DFT results

amorphous Ga2O3, O atom (bonded to 4 Ga at 1.84 to 2.22 Å), defect-free, quenched sample 8 by r2SCAN meta-GGA (remark: such values missed their lab check; a learned potential made the glass) -> C_Q (e²qQ/h) of ¹⁷O -3.35 MHz, EFG asymmetry parameter η 0.70
non-crystalline In-Zn oxide of metal composition In:Zn = 1:1, O atom (bonded to 4 Zn; 3.74 Å from the defect) at interstitial H (charge -1; as a hydroxyl; nearest metals Zn at 2.3 Å, In at 2.5 Å, Zn at 2.5 Å, Zn at 2.7 Å and In at 3.0 Å) by LAK on r2SCAN geometries (remark: such values missed their lab check; a learned potential made the glass; it may ionize in a larger cell; metals trap two of the electrons, and in HSE06 such forms are almost never as stable as charge +1; includes a lasting rearrangement of the glass) -> C_Q (e²qQ/h) of ¹⁷O -2.35 MHz
amorphous Ga-Zn oxide (Ga:Zn = 5:1), O atom (bonded to 4 Ga; to 3 Ga without the defect; 3.12 Å from the defect) at an O vacancy (charge +2; the missing O was bonded to 3 Ga; nearest metals Ga at 1.8 Å, Ga at 2.4 Å, Ga at 2.6 Å, Ga at 2.9 Å and Ga at 3.3 Å) by LAK on r2SCAN geometries (remark: such values missed their lab check; a learned potential made the glass; includes a lasting rearrangement of the glass; the sign means little, as η is near 1) -> C_Q (e²qQ/h) of ¹⁷O 1.28 MHz
low-density amorphous InGaZnO4 (4.75 g/cm³), O atom (of a hydroxyl; neighbours Zn at 1.93 Å (which has 4 O), In at 2.06 Å (5 O); H at 0.972 Å; 0.97 Å from the defect) at interstitial H (charge -1; as a hydroxyl; nearest metals In at 2.5 Å, Zn at 2.7 Å, Zn at 2.7 Å, In at 3.6 Å and Ga at 3.6 Å) by HSE06 on r2SCAN geometries (remark: such values missed their lab check; a learned potential made the glass; metals trap two of the electrons, and in HSE06 such forms are almost never as stable as charge +1) -> C_Q (e²qQ/h) of ¹⁷O -6.87 MHz, EFG asymmetry parameter η 0.61
amorphous In-Ga-Zn oxide (In:Ga:Zn = 1:3:2), O atom (bonded to 1 Ga and 2 Zn; 2.94 Å from the defect) at an O vacancy (charge +2; the missing O was bonded to 1 In, 1 Ga and 2 Zn; nearest metals Ga at 2.0 Å, Zn at 2.1 Å, Zn at 2.5 Å, In at 2.7 Å and Ga at 3.5 Å) by HSE06 on r2SCAN geometries (remark: such values missed their lab check; a learned potential made the glass; includes a lasting rearrangement of the glass) -> C_Q (e²qQ/h) of ¹⁷O 4.44 MHz
non-crystalline In-Zn oxide of metal composition In:Zn = 5:1, O atom (bonded to 4 In at 2.12 to 2.43 Å), quenched, defect-free, sample ID 4 by r2SCAN meta-GGA (remark: such values missed their lab check; a learned potential made the glass) -> C_Q (e²qQ/h) of ¹⁷O 1.59 MHz, EFG asymmetry parameter η 0.38
amorphous In-Zn oxide (In:Zn = 1:3), O atom (bonded to 1 In and 3 Zn; 3.40 Å from the defect) at interstitial H (charge -1; as H on metal; nearest metals In at 1.8 Å, Zn at 2.5 Å, Zn at 2.6 Å, Zn at 2.7 Å and Zn at 3.2 Å) by HSE06 on r2SCAN geometries (remark: such values missed their lab check; a learned potential made the glass; usually not the lowest form at this charge) -> C_Q (e²qQ/h) of ¹⁷O 2.67 MHz
amorphous In-Ga-Zn oxide (In:Ga:Zn = 1:2:1), O atom (bonded to 1 Ga and 2 Zn; 1.81 Å from the defect) at interstitial H (charge +1; as a hydroxyl; nearest metals Zn at 2.4 Å, Ga at 2.5 Å, In at 2.7 Å, Zn at 2.8 Å and Zn at 2.9 Å) by HSE06 on r2SCAN geometries (remark: such values missed their lab check; a learned potential made the glass; the sign means little, as η is near 1) -> C_Q (e²qQ/h) of ¹⁷O 2.88 MHz
amorphous phase of In-Ga-Zn-O with 1:1:4 cation stoichiometry, O atom (bonded to 1 Ga and 2 Zn; 3.63 Å from the defect) at an O vacancy holding one H (charge -1; as H on metal; the missing O was bonded to 1 Ga and 2 Zn; nearest metals Zn at 1.4 Å, Ga at 1.8 Å, Zn at 2.0 Å, Zn at 3.4 Å and In at 3.6 Å) by r2SCAN meta-GGA (remark: such values missed their lab check; a learned potential made the glass; it may ionize in a larger cell; metals trap two of the electrons, and in HSE06 such forms are almost never as stable as charge +1) -> C_Q (e²qQ/h) of ¹⁷O 4.01 MHz, EFG asymmetry parameter η 0.51
amorphous In-Zn oxide (In:Zn = 2:1), O atom (bonded to 2 In and 1 Zn; to 3 In and 1 Zn without the defect; 3.73 Å from the defect) at interstitial H (charge +1; as a hydroxyl; nearest metals Zn at 2.5 Å, In at 2.6 Å, In at 2.6 Å, Zn at 2.7 Å and In at 2.8 Å) by LAK on r2SCAN geometries (remark: such values missed their lab check; a learned potential made the glass) -> C_Q (e²qQ/h) of ¹⁷O 3.52 MHz
amorphous In-Ga oxide (In:Ga = 1:5), O atom (bonded to 1 In and 2 Ga at 1.81 to 2.12 Å), defect-free, quenched sample 8 by r2SCAN meta-GGA (remark: such values missed their lab check; a learned potential made the glass) -> C_Q (e²qQ/h) of ¹⁷O 5.43 MHz, EFG asymmetry parameter η 0.60
amorphous phase of In-Ga-Zn-O with 1:3:6 cation stoichiometry, O atom (bonded to 2 Ga and 1 Zn; to 1 Ga and 2 Zn without the defect; 2.42 Å from the defect) at interstitial H (charge -1; as H on metal; nearest metals Zn at 1.6 Å, Zn at 1.7 Å, Zn at 2.9 Å, Zn at 3.1 Å and Zn at 3.2 Å) by LAK on r2SCAN geometries (remark: such values missed their lab check; a learned potential made the glass; usually not the lowest form at this charge; includes a lasting rearrangement of the glass) -> C_Q (e²qQ/h) of ¹⁷O 4.77 MHz
non-crystalline Ga-Zn oxide of metal composition Ga:Zn = 2:1, O atom (bonded to 3 Ga at 1.87 to 1.89 Å), quenched, defect-free, sample ID 6 by r2SCAN meta-GGA (remark: such values missed their lab check; a learned potential made the glass) -> C_Q (e²qQ/h) of ¹⁷O 5.68 MHz, EFG asymmetry parameter η 0.21
non-crystalline Ga-Zn oxide of metal composition Ga:Zn = 1:1, O atom (bonded to 2 Ga and 2 Zn; 3.16 Å from the defect) at an O vacancy holding two H (charge +2; as one H on metal and a hydroxyl; the missing O was bonded to 2 Ga and 1 Zn; nearest metals Ga at 1.5 Å, Zn at 2.4 Å, Ga at 2.5 Å, Zn at 3.1 Å and Zn at 3.3 Å) by HSE06 on r2SCAN geometries (remark: such values missed their lab check; a learned potential made the glass) -> C_Q (e²qQ/h) of ¹⁷O -3.02 MHz
amorphous phase of In-Ga-Zn-O with 10:1:1 cation stoichiometry, O atom (bonded to 2 In and 1 Ga; 2.57 Å from the defect) at interstitial H (charge -1; as H on metal; nearest metals In at 1.9 Å, In at 2.0 Å, Zn at 2.5 Å, In at 3.0 Å and In at 3.6 Å) by LAK on r2SCAN geometries (remark: such values missed their lab check; a learned potential made the glass; usually not the lowest form at this charge) -> C_Q (e²qQ/h) of ¹⁷O 4.56 MHz
non-crystalline In-Ga oxide of metal composition In:Ga = 2:1, O atom (bonded to 2 In and 1 Ga; 3.23 Å from the defect) at an O vacancy (charge +2; the missing O was bonded to 4 In; nearest metals In at 2.2 Å, In at 2.4 Å, In at 2.6 Å, In at 2.7 Å and In at 3.5 Å) by HSE06 on r2SCAN geometries (remark: such values missed their lab check; a learned potential made the glass) -> C_Q (e²qQ/h) of ¹⁷O 3.79 MHz
non-crystalline In-Ga oxide of metal composition In:Ga = 1:2, O atom (bonded to 1 In and 2 Ga at 1.82 to 2.12 Å), quenched, defect-free, sample ID 8 by r2SCAN meta-GGA (remark: such values missed their lab check; a learned potential made the glass) -> C_Q (e²qQ/h) of ¹⁷O 5.01 MHz, EFG asymmetry parameter η 0.45
amorphous phase of In-Ga-Zn-O with 2:3:1 cation stoichiometry, O atom (bonded to 3 In; 2.98 Å from the defect) at an O vacancy holding two H (charge +2; as one H on metal and a hydroxyl; the missing O was bonded to 2 In and 2 Ga; nearest metals Ga at 1.9 Å, Ga at 2.4 Å, In at 2.5 Å, In at 3.0 Å and In at 3.4 Å) by LAK on r2SCAN geometries (remark: such values missed their lab check; a learned potential made the glass) -> C_Q (e²qQ/h) of ¹⁷O 5.83 MHz
amorphous Ga-Zn oxide (Ga:Zn = 1:5), O atom (of a hydroxyl; neighbours Ga at 1.91 Å (which has 4 O), Zn at 2.08 Å (4 O), Zn at 2.18 Å (5 O); H at 0.971 Å; 0.97 Å from the defect) at interstitial H (charge -1; as a hydroxyl; nearest metals Ga at 2.4 Å, Zn at 2.6 Å, Zn at 2.7 Å, Zn at 2.8 Å and Zn at 2.8 Å) by HSE06 on r2SCAN geometries (remark: such values missed their lab check; a learned potential made the glass; metals trap two of the electrons, and in HSE06 such forms are almost never as stable as charge +1; includes a lasting rearrangement of the glass) -> C_Q (e²qQ/h) of ¹⁷O -6.62 MHz, EFG asymmetry parameter η 0.77
amorphous phase of In-Ga-Zn-O with 3:1:1 cation stoichiometry, O atom (neighbours Ga at 1.87 Å (which has 4 O), In at 2.19 Å (5 O), In at 2.26 Å (3 O), In at 2.29 Å (6 O); 2.47 Å from the defect) at an O vacancy with one H 2.7 Å away (charge -1; as H on metal; the missing O was bonded to 2 In and 1 Ga; the metals nearest to the vacant site are In at 1.5 Å, Ga at 1.7 Å, In at 2.9 Å, Zn at 3.2 Å and In at 3.3 Å) by HSE06 on r2SCAN geometries (remark: such values missed their lab check; a learned potential made the glass; metals trap two of the electrons, and in HSE06 such forms are almost never as stable as charge +1; includes a lasting rearrangement of the glass) -> C_Q (e²qQ/h) of ¹⁷O 2.62 MHz, EFG asymmetry parameter η 0.39
amorphous In-Ga oxide (In:Ga = 1:1), O atom (bonded to 2 In and 1 Ga; 3.28 Å from the defect) at an O vacancy holding one H (charge -1; as H on metal; the missing O was bonded to 3 In and 1 Ga; nearest metals In at 1.6 Å, Ga at 1.7 Å, In at 2.4 Å, In at 2.4 Å and Ga at 3.6 Å) by HSE06 on r2SCAN geometries (remark: such values missed their lab check; a learned potential made the glass; metals trap two of the electrons, and in HSE06 such forms are almost never as stable as charge +1) -> C_Q (e²qQ/h) of ¹⁷O 4.45 MHz
amorphous phase of In-Ga-Zn-O with 4:1:1 cation stoichiometry, O atom (bonded to 4 In; 3.36 Å from the defect) at an O vacancy with one H 2.6 Å away (charge -1; as H on metal; the missing O was bonded to 3 In and 1 Zn; the metals nearest to the vacant site are Ga at 1.7 Å, In at 1.7 Å, In at 2.5 Å, In at 2.9 Å and Zn at 3.2 Å) by HSE06 on r2SCAN geometries (remark: such values missed their lab check; a learned potential made the glass; metals trap two of the electrons, and in HSE06 such forms are almost never as stable as charge +1) -> C_Q (e²qQ/h) of ¹⁷O -2.26 MHz
amorphous In-Ga-Zn oxide (In:Ga:Zn = 4:2:3), O atom (bonded to 2 In and 2 Zn; 3.68 Å from the defect) at an O vacancy (charge +2; the missing O was bonded to 1 In, 1 Ga and 1 Zn; nearest metals In at 2.3 Å, Zn at 2.7 Å, Zn at 2.7 Å, Ga at 3.2 Å and Ga at 3.4 Å) by LAK on r2SCAN geometries (remark: such values missed their lab check; a learned potential made the glass; includes a lasting rearrangement of the glass; the sign means little, as η is near 1) -> C_Q (e²qQ/h) of ¹⁷O 1.54 MHz
non-crystalline Ga-Zn oxide of metal composition Ga:Zn = 1:2, O atom (bonded to 1 Ga and 2 Zn; 2.76 Å from the defect) at an O vacancy (charge 0; the missing O was bonded to 1 Ga and 2 Zn; nearest metals Ga at 1.5 Å, Zn at 1.5 Å, Zn at 1.9 Å, Ga at 3.0 Å and Zn at 3.3 Å) by LAK on r2SCAN geometries (remark: such values missed their lab check; a learned potential made the glass; the sign means little, as η is near 1) -> C_Q (e²qQ/h) of ¹⁷O 3.66 MHz
non-crystalline In-Zn oxide of metal composition In:Zn = 1:2, O atom (bonded to 1 In and 3 Zn; 1.57 Å from the defect) at an O vacancy (charge +2; the missing O was bonded to 2 In and 2 Zn; nearest metals Zn at 1.7 Å, In at 2.2 Å, In at 2.3 Å, Zn at 2.9 Å and Zn at 3.2 Å) by LAK on r2SCAN geometries (remark: such values missed their lab check; a learned potential made the glass) -> C_Q (e²qQ/h) of ¹⁷O 1.68 MHz
amorphous phase of In-Ga-Zn-O with 1:4:1 cation stoichiometry, O atom (bonded to 3 Ga; 3.93 Å from the defect) at interstitial H (charge -1; as a hydroxyl; nearest metals Ga at 2.5 Å, Zn at 2.5 Å, Ga at 2.5 Å, Ga at 2.5 Å and Ga at 2.7 Å) by r2SCAN meta-GGA (remark: such values missed their lab check; a learned potential made the glass; metals trap two of the electrons, and in HSE06 such forms are almost never as stable as charge +1; includes a lasting rearrangement of the glass) -> C_Q (e²qQ/h) of ¹⁷O 5.24 MHz, EFG asymmetry parameter η 0.37
non-crystalline In-Ga oxide of metal composition In:Ga = 3:1, O atom (bonded to 3 In and 1 Ga; 3.44 Å from the defect) at interstitial H (charge -1; as a hydroxyl; nearest metals Ga at 2.7 Å, Ga at 2.7 Å, In at 2.8 Å, In at 2.8 Å and Ga at 3.2 Å) by r2SCAN meta-GGA (remark: such values missed their lab check; a learned potential made the glass; metals trap two of the electrons, and in HSE06 such forms are almost never as stable as charge +1; includes a lasting rearrangement of the glass) -> C_Q (e²qQ/h) of ¹⁷O 2.58 MHz, EFG asymmetry parameter η 0.10
amorphous In-Zn oxide (In:Zn = 1:5), O atom (bonded to 4 Zn at 1.89 to 1.98 Å), defect-free, quenched sample 3 by HSE06 on r2SCAN geometries (remark: such values missed their lab check; a learned potential made the glass) -> C_Q (e²qQ/h) of ¹⁷O -1.30 MHz
amorphous In2O3, O atom (bonded to 4 In at 2.10 to 2.31 Å) (the lower in coupling of 2 such), defect-free, quenched sample 5 by HSE06 on r2SCAN geometries (remark: such values missed their lab check; a learned potential made the glass) -> C_Q (e²qQ/h) of ¹⁷O 2.62 MHz